Rh3Ge4 (space group Pnma, orthorhombic) was studied in DFT (r2SCAN), where its rigidity modulus equals 71 GPa and its E equals 187 GPa. Within DFT (r2SCAN), Sc4Ni3Ru (space group P4/mmm, tetragonal) is found to have a rigidity modulus of 52 GPa and an E of 137 GPa.